DFT results

Crystal & Case & Method & Remark & Result \\
\hline
non-crystalline In-Ga oxide of metal composition In:Ga = 1:5 & O atom (bonded to 1 In and 2 Ga at 1.83 to 2.14 Å), pristine structure from quench run 2 & HSE06 on r²SCAN geometries & such values missed their lab check; a learned potential made the glass & NQCC C_Q for ¹⁷O 5.90 MHz \\
amorphous phase of In-Ga-Zn-O with 10:1:1 cation stoichiometry & O atom (bonded to 3 In and 1 Zn at 2.08 to 2.52 Å), pristine structure from quench run 3 & r²SCAN with semicore states & such values missed their lab check; a learned potential made the glass & NQCC C_Q for ¹⁷O -2.58 MHz \\
amorphous InGaZnO4 of low density (4.75 g/cm³) & O atom (bonded to 1 In and 2 Ga at 1.88 to 2.13 Å), defect-free, quenched sample 6 & LAK on r²SCAN geometries & such values missed their lab check; a learned potential made the glass & NQCC C_Q for ¹⁷O 3.96 MHz \\
non-crystalline Ga-Zn oxide of metal composition Ga:Zn = 5:1 & O atom (neighbours Ga at 1.83 Å (which has 5 O), Ga at 1.90 Å (4 O), Zn at 1.99 Å (4 O); 1.79 Å from the defect) at an O vacancy holding one H (charge -1; as H on metal; the missing O was bonded to 2 Ga and 2 Zn; nearest metals Ga at 1.4 Å, Ga at 1.7 Å, Ga at 2.1 Å, Ga at 3.0 Å and Ga at 3.6 Å) & HSE06 on r²SCAN geometries & such values missed their lab check; a learned potential made the glass; metals trap two of the electrons, and in HSE06 such forms are almost never as stable as charge +1 & NQCC C_Q for ¹⁷O 4.93 MHz; quadrupolar asymmetry 0.36 \\
amorphous In-Ga-Zn oxide (In:Ga:Zn = 4:2:3) & O atom (bonded to 3 In and 1 Zn; 3.49 Å from the defect) at an O vacancy (charge +2; the missing O was bonded to 1 In, 2 Ga and 1 Zn; nearest metals In at 2.2 Å, Ga at 2.2 Å, Ga at 2.4 Å, Zn at 3.1 Å and Ga at 3.2 Å) & HSE06 on r²SCAN geometries & such values missed their lab check; a learned potential made the glass; the structure isn't a minimum in HSE06 & NQCC C_Q for ¹⁷O 2.93 MHz \\
amorphous phase of In-Ga-Zn-O with 1:1:4 cation stoichiometry & O atom (bonded to 4 Zn; 3.24 Å from the defect) at an O vacancy (charge 0; the missing O was bonded to 4 Zn; nearest metals Zn at 1.7 Å, Zn at 1.8 Å, Zn at 2.0 Å, Zn at 2.1 Å and Zn at 2.8 Å) & DFT (r2SCAN) & such values missed their lab check; a learned potential made the glass & NQCC C_Q for ¹⁷O -1.48 MHz; quadrupolar asymmetry 0.20 \\
amorphous In-Ga-Zn oxide (In:Ga:Zn = 3:1:2) & O atom (bonded to 1 Ga and 3 Zn; 3.08 Å from the defect) at interstitial H (charge -1; as H on metal; nearest metals Zn at 1.7 Å, Ga at 1.8 Å, In at 2.6 Å, Ga at 3.2 Å and Zn at 3.2 Å) & HSE06 on r²SCAN geometries & such values missed their lab check; a learned potential made the glass; usually not the lowest form at this charge & NQCC C_Q for ¹⁷O -2.76 MHz \\
amorphous In-Ga oxide (In:Ga = 3:1) & O atom (bonded to 4 In; 3.44 Å from the defect) at an O vacancy (charge 0; the missing O was bonded to 3 In; nearest metals In at 1.8 Å, In at 2.2 Å, In at 2.3 Å, In at 2.8 Å and Ga at 3.8 Å) & DFT (r2SCAN) & such values missed their lab check; a learned potential made the glass & NQCC C_Q for ¹⁷O 3.46 MHz; quadrupolar asymmetry 0.35 \\
amorphous phase of In-Ga-Zn-O with 5:1:6 cation stoichiometry & O atom (bonded to 2 In and 2 Zn at 2.01 to 2.29 Å), pristine structure from quench run 3 & HSE06 on r²SCAN geometries & such values missed their lab check; a learned potential made the glass & NQCC C_Q for ¹⁷O -3.46 MHz \\
non-crystalline Ga-Zn oxide of metal composition Ga:Zn = 1:1 & O atom (bonded to 2 Ga and 1 Zn; 3.62 Å from the defect) at interstitial H (charge -1; as a hydroxyl; nearest metals Ga at 2.5 Å, Ga at 2.5 Å, Zn at 2.5 Å, Zn at 2.6 Å and Zn at 2.8 Å) & DFT (r2SCAN) & such values missed their lab check; a learned potential made the glass; metals trap two of the electrons, and in HSE06 such forms are almost never as stable as charge +1 & NQCC C_Q for ¹⁷O 5.71 MHz; quadrupolar asymmetry 0.24 \\
Ga₂O₃ (amorphous) & O atom (bonded to 4 Ga; to 3 Ga without the defect; 3.86 Å from the defect) at an O vacancy (charge +2; the missing O was bonded to 3 Ga; nearest metals Ga at 1.7 Å, Ga at 2.0 Å, Ga at 2.0 Å, Ga at 3.0 Å and Ga at 3.5 Å) & DFT (r2SCAN) & such values missed their lab check; a learned potential made the glass; includes a lasting rearrangement of the glass & NQCC C_Q for ¹⁷O -3.12 MHz; quadrupolar asymmetry 0.29 \\
amorphous phase of In-Ga-Zn-O with 1:2:1 cation stoichiometry & O atom (bonded to 3 In and 1 Ga; 3.90 Å from the defect) at interstitial H (charge -1; as a hydroxyl; nearest metals In at 2.5 Å, In at 2.6 Å, In at 2.6 Å, Ga at 2.9 Å and In at 3.0 Å) & HSE06 on r²SCAN geometries & such values missed their lab check; a learned potential made the glass; it may ionize in a larger cell; metals trap two of the electrons, and in HSE06 such forms are almost never as stable as charge +1; includes a lasting rearrangement of the glass & NQCC C_Q for ¹⁷O -1.26 MHz \\
amorphous phase of In-Ga-Zn-O with 2:1:1 cation stoichiometry & O atom (bonded to 2 In and 2 Zn; 2.43 Å from the defect) at interstitial H (charge -1; as H on metal; nearest metals Zn at 1.7 Å, Zn at 1.8 Å, In at 2.1 Å, In at 3.1 Å and In at 3.3 Å) & LAK on r²SCAN geometries & such values missed their lab check; a learned potential made the glass; usually not the lowest form at this charge & NQCC C_Q for ¹⁷O 1.56 MHz \\
amorphous phase of In-Ga-Zn-O with 2:2:1 cation stoichiometry & O atom (bonded to 2 In and 2 Ga; to 1 In and 2 Ga without the defect; 3.65 Å from the defect) at interstitial H (charge -1; as H on metal; nearest metals Zn at 1.7 Å, Ga at 1.7 Å, Ga at 3.1 Å, Ga at 3.4 Å and Zn at 3.5 Å) & DFT (r2SCAN) & such values missed their lab check; a learned potential made the glass; usually not the lowest form at this charge & NQCC C_Q for ¹⁷O -1.72 MHz; quadrupolar asymmetry 0.69 \\
amorphous In-Zn oxide (In:Zn = 1:2) & O atom (bonded to 2 In and 2 Zn at 1.93 to 2.32 Å), defect-free, quenched sample 1 & DFT (r2SCAN) & such values missed their lab check; a learned potential made the glass & NQCC C_Q for ¹⁷O 1.73 MHz; quadrupolar asymmetry 0.37 \\
amorphous phase of In-Ga-Zn-O with 2:1:2 cation stoichiometry & O atom (bonded to 2 In and 1 Zn at 2.00 to 2.10 Å), pristine structure from quench run 1 & HSE06 on r²SCAN geometries & such values missed their lab check; a learned potential made the glass & NQCC C_Q for ¹⁷O -3.37 MHz \\
amorphous In2O3 & O atom (bonded to 4 In; 2.66 Å from the defect) at interstitial H (charge -1; as H on metal; nearest metals In at 1.9 Å, In at 2.0 Å, In at 2.9 Å, In at 3.0 Å and In at 3.2 Å) & LAK on r²SCAN geometries & such values missed their lab check; a learned potential made the glass; usually not the lowest form at this charge; the sign means little, as η is near 1 & NQCC C_Q for ¹⁷O 1.76 MHz \\
non-crystalline Ga-Zn oxide of metal composition Ga:Zn = 2:1 & O atom (bonded to 2 Ga and 2 Zn; 2.98 Å from the defect) at an O vacancy holding one H (charge -1; as H on metal; the missing O was bonded to 3 Ga; nearest metals Ga at 1.8 Å, Ga at 2.4 Å, Ga at 2.5 Å, Ga at 2.6 Å and Zn at 3.0 Å) & HSE06 on r²SCAN geometries & such values missed their lab check; a learned potential made the glass; metals trap two of the electrons, and in HSE06 such forms are almost never as stable as charge +1 & NQCC C_Q for ¹⁷O -3.47 MHz \\
amorphous phase of In-Ga-Zn-O with 1:3:2 cation stoichiometry & O atom (bonded to 1 In and 2 Ga; 3.07 Å from the defect) at interstitial H (charge +1; as a hydroxyl; nearest metals Ga at 2.4 Å, In at 2.7 Å, In at 2.7 Å, Ga at 3.0 Å and Zn at 3.3 Å) & DFT (r2SCAN) & such values missed their lab check; a learned potential made the glass & NQCC C_Q for ¹⁷O 5.64 MHz; quadrupolar asymmetry 0.36 \\
amorphous phase of In-Ga-Zn-O with 1:1:2 cation stoichiometry & O atom (bonded to 1 Ga and 2 Zn; 3.94 Å from the defect) at an O vacancy holding one H (charge +1; as H on metal; the missing O was bonded to 2 In and 2 Zn; nearest metals Zn at 1.8 Å, In at 2.1 Å, In at 2.3 Å, Zn at 2.5 Å and In at 3.1 Å) & DFT (r2SCAN) & such values missed their lab check; a learned potential made the glass; the sign means little, as η is near 1 & NQCC C_Q for ¹⁷O 4.50 MHz; quadrupolar asymmetry 0.94 \\
amorphous phase of In-Ga-Zn-O with 3:1:1 cation stoichiometry & O atom (bonded to 2 In and 1 Zn; 2.99 Å from the defect) at an O vacancy holding one H (charge -1; as H on metal; the missing O was bonded to 2 In and 2 Zn; nearest metals Ga at 1.6 Å, In at 1.6 Å, Zn at 2.1 Å, Ga at 3.2 Å and Zn at 3.4 Å) & HSE06 on r²SCAN geometries & such values missed their lab check; a learned potential made the glass; it may ionize in a larger cell; metals trap two of the electrons, and in HSE06 such forms are almost never as stable as charge +1; the sign means little, as η is near 1 & NQCC C_Q for ¹⁷O 3.40 MHz \\
non-crystalline In-Zn oxide of metal composition In:Zn = 2:1 & O atom (bonded to 4 In; 3.84 Å from the defect) at an O vacancy (charge +2; the missing O was bonded to 3 In and 1 Zn; nearest metals Zn at 1.9 Å, In at 2.3 Å, In at 2.6 Å, In at 2.7 Å and In at 3.2 Å) & HSE06 on r²SCAN geometries & such values missed their lab check; a learned potential made the glass & NQCC C_Q for ¹⁷O -1.79 MHz \\
amorphous In-Ga-Zn oxide (In:Ga:Zn = 2:3:1) & O atom (bonded to 3 Ga at 1.83 to 1.87 Å), defect-free, quenched sample 2 & LAK on r²SCAN geometries & such values missed their lab check; a learned potential made the glass & NQCC C_Q for ¹⁷O 5.98 MHz \\
non-crystalline In-Ga oxide of metal composition In:Ga = 2:1 & O atom (bonded to 2 In and 1 Ga; 3.38 Å from the defect) at an O vacancy (charge 0; the missing O was bonded to 1 In and 2 Ga; nearest metals In at 1.7 Å, Ga at 1.8 Å, Ga at 2.5 Å, Ga at 3.3 Å and In at 3.4 Å) & HSE06 on r²SCAN geometries & such values missed their lab check; a learned potential made the glass; includes a lasting rearrangement of the glass & NQCC C_Q for ¹⁷O 3.85 MHz \\
amorphous phase of In-Ga-Zn-O with 1:4:1 cation stoichiometry & O atom (bonded to 2 In and 1 Ga at 1.93 to 2.27 Å), pristine structure from quench run 2 & DFT (r2SCAN) & such values missed their lab check; a learned potential made the glass & NQCC C_Q for ¹⁷O 4.70 MHz; quadrupolar asymmetry 0.80 \\
amorphous phase of In-Ga-Zn-O with 5:1:3 cation stoichiometry & O atom (bonded to 1 In, 1 Ga and 2 Zn; 2.50 Å from the defect) at an O vacancy holding one H (charge +1; as H on metal; the missing O was bonded to 2 In, 1 Ga and 1 Zn; nearest metals In at 2.0 Å, In at 2.2 Å, Zn at 2.5 Å, Ga at 2.8 Å and Zn at 3.6 Å) & LAK on r²SCAN geometries & such values missed their lab check; a learned potential made the glass; the structure isn't a minimum in HSE06 & NQCC C_Q for ¹⁷O -3.05 MHz \\
non-crystalline Ga-Zn oxide of metal composition Ga:Zn = 1:2 & O atom (bonded to 3 Zn; to 4 Zn without the defect; 3.53 Å from the defect) at interstitial H (charge +1; as a hydroxyl; nearest metals Zn at 2.5 Å, Zn at 2.5 Å, Zn at 2.5 Å, Zn at 2.9 Å and Ga at 2.9 Å) & DFT (r2SCAN) & such values missed their lab check; a learned potential made the glass & NQCC C_Q for ¹⁷O 5.10 MHz; quadrupolar asymmetry 0.58 \\
non-crystalline In-Ga oxide of metal composition In:Ga = 1:1 & O atom (bonded to 1 In and 2 Ga; 2.99 Å from the defect) at an O vacancy holding one H (charge -1; as H on metal; the missing O was bonded to 1 In and 2 Ga; nearest metals Ga at 1.9 Å, Ga at 2.1 Å, In at 2.2 Å, In at 3.5 Å and Ga at 3.7 Å) & DFT (r2SCAN) & such values missed their lab check; a learned potential made the glass; metals trap two of the electrons, and in HSE06 such forms are almost never as stable as charge +1 & NQCC C_Q for ¹⁷O 4.91 MHz; quadrupolar asymmetry 0.52 \\
amorphous phase of In-Ga-Zn-O with 4:1:1 cation stoichiometry & O atom (bonded to 3 In and 1 Zn; 2.96 Å from the defect) at an O vacancy holding one H (charge -1; as H on metal; the missing O was bonded to 3 In and 1 Zn; nearest metals Ga at 1.7 Å, In at 1.7 Å, In at 2.5 Å, In at 2.9 Å and Zn at 3.2 Å) & DFT (r2SCAN) & such values missed their lab check; a learned potential made the glass; metals trap two of the electrons, and in HSE06 such forms are almost never as stable as charge +1 & NQCC C_Q for ¹⁷O 2.08 MHz; quadrupolar asymmetry 0.42 \\
amorphous In-Zn oxide (In:Zn = 1:1) & O atom (bonded to 2 In and 2 Zn; to 3 In and 1 Zn without the defect; 2.13 Å from the defect) at an O vacancy (charge +2; the missing O was bonded to 2 In and 2 Zn; nearest metals Zn at 2.1 Å, In at 2.3 Å, In at 2.5 Å, Zn at 3.0 Å and Zn at 3.1 Å) & DFT (r2SCAN) & such values missed their lab check; a learned potential made the glass & NQCC C_Q for ¹⁷O -2.24 MHz; quadrupolar asymmetry 0.86 \\
non-crystalline In-Zn oxide of metal composition In:Zn = 5:1 & O atom (bonded to 3 In and 1 Zn; 2.61 Å from the defect) at interstitial H (charge -1; as H on metal; nearest metals In at 1.9 Å, In at 1.9 Å, In at 2.1 Å, In at 3.0 Å and In at 3.2 Å) & HSE06 on r²SCAN geometries & such values missed their lab check; a learned potential made the glass; usually not the lowest form at this charge & NQCC C_Q for ¹⁷O -1.68 MHz \\